DFT results

## δ-Pd₂Al₃
r2SCAN results
ρλ product along [001]: 19.18 10⁻¹⁶ Ω m²

## Sc₂Co (I4/mcm, No. 140)
PBEsol results
ρλ product along [001]: 20.05 10⁻¹⁶ Ω m²

## hexagonal WC (P6̄m2, No. 187), at 7.5 GPa
PBE results
ρλ product along [001]: 27.77 10⁻¹⁶ Ω m²

## Hf2VN3 (P-3m1), on the lattice of Hf2ZrN3
PBEsol results
ρλ product along [001]: 11.35 10⁻¹⁶ Ω m²

## Ti2Ga (P63/mmc)
PBEsol results
ρλ product along [001]: 6.027 10⁻¹⁶ Ω m²

## alpha-Ti (P6₃/mmc, No. 194), at 4.5 GPa
PBEsol results
ρλ product along [001]: 9.401 10⁻¹⁶ Ω m²

## NbRuN (P4/nmm, No. 129)
r2SCAN results
ρλ product along [001]: 43.65 10⁻¹⁶ Ω m²

## RuO₂ (P4₂/mnm, No. 136)
r2SCAN results
ρλ product along [001]: 15.48 10⁻¹⁶ Ω m²

## TiTaNbC₃ (I4mm, No. 107)
r2SCAN+SOC results
ρλ product along [001]: 8.307 10⁻¹⁶ Ω m²

## TaWAl4 (P4/mmm)
r2SCAN results
ρλ product along [001]: 18.99 10⁻¹⁶ Ω m²

## rutile IrO₂, at 6 GPa
PBEsol results
ρλ product along [001]: 15.28 10⁻¹⁶ Ω m²

## MoGeSi (I4mm, No. 107)
PBE results
ρλ product along [001]: 45.76 10⁻¹⁶ Ω m²

## TiB₂ (P6/mmm, No. 191), same cell size and shape as ZrB₂
r2SCAN results
ρλ product along [001]: 26.16 10⁻¹⁶ Ω m²

## TaVSi (P3m1)
r2SCAN results
ρλ product along [001]: 17.77 10⁻¹⁶ Ω m²

## Nb2VCN2 (P-6m2)
r2SCAN results
ρλ product along [001]: 73.17 10⁻¹⁶ Ω m²

## L12 ScGa₃, (111) plane strained biaxially by -2.25%
PBEsol results
ρλ product along [001]: 8.690 10⁻¹⁶ Ω m²
strain-induced change in total energy: 8.649 meV atom⁻¹
average in-plane stress (tensile positive): -3.875 GPa

## LaAu₂B₂ (I4/mmm, No. 139), same cell size and shape as LaCo₂B₂
r2SCAN+rVV10 results
ρλ product along [001]: 9.132 10⁻¹⁶ Ω m²

## TiPtCoAl (P4mm, No. 99)
PBEsol results
ρλ product along [001]: 32.69 10⁻¹⁶ Ω m²

## RuWN (P4/nmm)
PBEsol results
ρλ product along [001]: 16.22 10⁻¹⁶ Ω m²

## TiAl3-type NbGa₃
r2SCAN results
ρλ product along [001]: 42.47 10⁻¹⁶ Ω m²

## Si₂N (P4₂/mnm, No. 136)
r2SCAN results
ρλ product along [001]: 11.53 10⁻¹⁶ Ω m²

## TiNb₂Ru₃ (P4/mmm, No. 123)
r2SCAN results
ρλ product along [001]: 6.986 10⁻¹⁶ Ω m²

## hcp Y (P6₃/mmc, No. 194)
r2SCAN results
ρλ product along [001]: 6.385 10⁻¹⁶ Ω m²

## Pt₂Ga₃ (P3̄m1, No. 164), same cell size and shape as Pt₂Al₃
r2SCAN results
ρλ product along [001]: 25.05 10⁻¹⁶ Ω m²

## hcp Lu, at 8 GPa
r2SCAN results
ρλ product along [001]: 5.399 10⁻¹⁶ Ω m²

## Zr2NbCN2 (P-3m1), on the lattice of Zr2VCN2
PBEsol results
ρλ product along [001]: 11.09 10⁻¹⁶ Ω m²

## alpha-Mg
LDA results
ρλ product along [001]: 8.803 10⁻¹⁶ Ω m²

## ZrNb₂C₃ (P3̄m1, No. 164)
PBEsol results
ρλ product along [001]: 11.48 10⁻¹⁶ Ω m²

## B2 CoAl, +2% [001] uniaxial strain
PBEsol results
ρλ product along [001]: 12.69 10⁻¹⁶ Ω m²
strain-induced change in total energy: 3.231 meV atom⁻¹
stress along the uniaxial loading direction (positive for tension): 3.971 GPa

## rutile OsO₂, (001) plane strained biaxially by +2%
r2SCAN results
ρλ product along [001]: 18.48 10⁻¹⁶ Ω m²
strain-induced change in total energy: 12.25 meV atom⁻¹
average in-plane stress (tensile positive): 9.110 GPa

## TiAl₃ (P4/mmm, No. 123)
PBEsol results
ρλ product along [001]: 9.427 10⁻¹⁶ Ω m²

## NbTaVC₂ (R3m, No. 160)
r2SCAN results
ρλ product along [001]: 11.00 10⁻¹⁶ Ω m²